Crystal  Symmetry  Method  Result
TiMo3B4  Amm2, no. 38  r2SCAN meta-GGA  mean Bader basin volume (Ti) 8.5 Å³; mean Bader basin volume (Mo) 13.1 Å³; mean Bader basin volume (B) 8.6 Å³
dithallium carbonate (Tl2CO3)  C2/m, no. 12  r2SCAN+rVV10  bulk over shear modulus 2.52; longitudinal sound speed 2.25 km/s; transverse sound speed 1.14 km/s; mean sound speed 1.28 km/s; Debye temperature 148 K; minimum lattice thermal conductivity 0.38 W/(m K)
Ag2TeSeS2  Cc  r2SCAN+rVV10  elastic constant (C11) 51.6 GPa; elastic constant (C12) 30.8 GPa; elastic constant (C13) 14.8 GPa; elastic constant (C22) 69.5 GPa; elastic constant (C23) 22.6 GPa; elastic constant (C33) 33.1 GPa
HfPd2Au2  C2/m, no. 12  r2SCAN meta-GGA  bulk modulus 176 GPa
Ca2ScWO6  P2_1/c, no. 14  r2SCAN+U  bulk modulus 164 GPa
V3OF11  P2_1, no. 4  r2SCAN+U+rVV10  volume 12 Å³ per atom
SrCoZn11  C2/m, no. 12  r2SCAN meta-GGA  mean Bader basin volume (Sr) 17.7 Å³; mean Bader basin volume (Co) 14.2 Å³; mean Bader basin volume (Zn) 15.5 Å³
CsSrVO4  P2_1/m, no. 11  r2SCAN shifted to the HSE06 gap  onset of direct absorption at 1 per μm 5.78 eV; theoretical onset above band gap 0.11 eV; onset of direct absorption at 10 per μm 5.84 eV; direct absorption at 589 nm 0.00 per μm; efficiency of an ideal solar cell 0.5 μm thick by direct absorption 0.0 %